{"formula": "monoclinic BaSe3", "sg": "C2/m", "xc": "optB86b-vdW", "remark": "doubtful", "total energy with respect to the P-421m structure [meV/atom]": 71.86}